Simulation summary

Within rev-vdW-DF2, Pb6SSe2Te3 in C2/m (remark: doubtful: it includes the strain energy of another functional's geometry) is found to have a ΔHf of -0.49 eV per atom.